Task: estimate the r²SCAN result for the hcp Ru(0001) / 2 atomic planes of hcp Ti(0001) / hcp Ru(0001) junction (listed from the bottom up, matched at 16:13:16 surface cells, strained by up to 1.5%, each crystal's close-packed rows turned from the last one's by 14° then 14°) (remark: an idealized interface; a layer is distorted or partly rebuilt).
Answer: layer spacing where the titanium meets the upper ruthenium 2.15 Å and minimum Ti–Ru distance between the Ti and the top Ru 2.31 Å

Task: estimate the ωB97M-V//r²SCAN+rVV10 result for the reaction N-H* + Ru(chd)(CO)3 → N-Ru(CO)3(chd·H)* (Ru(chd)(CO)3 = tricarbonyl(1,3-cyclohexadiene)ruthenium) on non-crystalline Si$_{3}$N$_{4}$ with 4.3 surface NH$_{2}$ and 4.3 surface NH per square nanometer (1.16 nm² cell) (remark: r2SCAN+rVV10 missed its lab check on barriers; a lower path may exist; its edge-sharing tetrahedra may be unusually reactive; one patch of a glass that a learned potential made; the slab has a lower form).
Answer: transition-state energy relative to the adsorbed state 2.53 eV and transition-state energy referenced to the reactants at infinite separation 1.67 eV

Q: What does r²SCAN give for Cl_i in a-In-Ga-Zn-O (In:Ga:Zn = 1:1:4) (charge -1, as a chloride ion, with Cl bonded to Zn at 2.49 Å, Zn at 2.59 Å, Zn at 2.60 Å) (remark: a learned potential made the glass)?
A: The highest harmonic wavenumber of the defect with the host atoms frozen is 231 cm^-1 and the q$_{Bader}$ of that Cl is -0.70 e.

Task: estimate the B3LYP-D4/C-PCM with no outer waters result for aqueous [Ru(NH3)5(OH)]⁺ (octahedral, singlet).
Answer: O-H bond distance (most positive H) 0.968 Å, zero-point vibrational energy 538.3 kJ/mol and number of atoms coordinated to Ru 6

Q: What does r²SCAN ΔSCF give for a Ga atom (neighbours O at 1.84, 1.90, 1.91 and 2.00 Å; nearest metal Ga at 2.88 Å; 2.26 Å from the defect) at an O vacancy (charge +2; the missing O was bonded to 3 Ga; nearest metals Ga at 2.3 Å, Ga at 2.4 Å, Ga at 2.7 Å, Ga at 3.0 Å and Ga at 3.3 Å) in am-Ga$_{2}$O$_{3}$ (remark: not checked against measurements; a learned potential made the glass; without the cell's charged background, about 0.2 eV higher per unit of positive charge)?
A: The Ga 2p binding energy relative to the average for gallium in the defect-free film is 1.11 eV.

Q: What does PBEsol (partly with r²SCAN force constants) + T-matrix and Boltzmann transport give for the Ga$_\text{Si}$ defect in diamond cubic Si [Fd$\bar{3}$m] (charge -1, no free-carrier scattering) (remark: the same calculation in r2SCAN missed its lab check on dopants that give free carriers)?
A: The defect concentration giving Δκ$_{L}$/κ$_{L}$,0 = −10% at 300 K is 8.6e+18 cm⁻³ and the defect concentration giving Δκ$_{L}$/κ$_{L}$,0 = −50% at 300 K is 2.2e+20 cm⁻³.

Q: What does rev-vdW-DF2 give for scission of NH$_{2}$* into NH* and H* on the (100) face of the δ phase of Ni$_{2}$Si terminated by Ni (axes b < a < c) (remark: not checked against measurements)?
A: The energy of reaction with all species adsorbed separately is 0.62 eV.

Task: estimate the r²SCAN result for an O atom (bonded to 1 In and 2 Ga; to 2 In and 2 Ga without the defect; 3.96 Å from the defect) at interstitial H (charge -1; as H on metal; nearest metals Zn at 1.7 Å, Ga at 1.8 Å, Zn at 2.2 Å, Ga at 2.9 Å and Ga at 3.1 Å) in a-InGaZnO$_{4}$ at a low density of 5.53 g/cm³ (remark: not checked against measurements; a learned potential made the glass; usually not the lowest form at this charge; without the cell's charged background, about 0.2 eV higher per unit of positive charge; with the core hole its sign may differ).
Answer: O 1s binding energy shift in the initial-state approximation, relative to the O mean in the pristine film -0.51 eV and initial-state chemical shift of the O 1s XPS binding energy from the same atom's defect-free value -0.17 eV